Computed values

Fe5Ge [P-3m1], Fe_i by r²SCAN → binding energy of one added Fe atom -3.85 eV, volume that one added Fe atom takes up 20.8 Å³, change of the cell's net moment with one Fe atom added 2.93 μB
Al3O3N [R-3m], Fe_i by r²SCAN (remark: with the framework broken) → binding energy of one added Fe atom -8.33 eV
Cr5N6 [P63/mcm], interstitial Fe by r²SCAN (remark: may include the filling of a band) → binding energy of one added Fe atom -0.83 eV
ordered In0.5Ga0.5O [R-3m], Fe_i by r²SCAN (remark: may include the filling of a band) → binding energy of one added Fe atom -2.13 eV
CsC2N5 [C2/c], Fe_i by r²SCAN → binding energy of one added Fe atom -1.69 eV, volume that one added Fe atom takes up 28.5 Å³, change of the cell's net moment with one Fe atom added 2 μB
Nb5Ge [Cmmm], interstitial Fe by r²SCAN → binding energy of one added Fe atom -2.52 eV, volume that one added Fe atom takes up 16.4 Å³, change of the cell's net moment with one Fe atom added 0.99 μB
NiGe64 [R-3m], interstitial Fe by r²SCAN → binding energy of one added Fe atom -2.37 eV, volume that one added Fe atom takes up 13.9 Å³, change of the cell's net moment with one Fe atom added 2.14 μB
Ga4SrO7 [C2/c], Fe_i by r²SCAN (remark: may include the filling of a band) → binding energy of one added Fe atom -3.31 eV
alpha-strontium metasilicate [C2/c], Fe_i by r²SCAN → binding energy of one added Fe atom -4.67 eV, volume that one added Fe atom takes up 6.3 Å³, change of the cell's net moment with one Fe atom added 4 μB
GaFe5 [Cmmm], Fe_i by r²SCAN → binding energy of one added Fe atom -4.17 eV, volume that one added Fe atom takes up 20.6 Å³, change of the cell's net moment with one Fe atom added 2.58 μB
6H-Ta2Ba4O9 [P63/m], Fe_i by r²SCAN → binding energy of one added Fe atom -3.30 eV, volume that one added Fe atom takes up 12.4 Å³, change of the cell's net moment with one Fe atom added 2 μB
wurtzite gallium(III) nitride [P63mc], Fe_i by r²SCAN → binding energy of one added Fe atom -6.24 eV, volume that one added Fe atom takes up 16.1 Å³, change of the cell's net moment with one Fe atom added 2.07 μB
NiSi64 [R-3m], Fe_i by r²SCAN → binding energy of one added Fe atom -1.31 eV, volume that one added Fe atom takes up -0.8 Å³, change of the cell's net moment with one Fe atom added 2 μB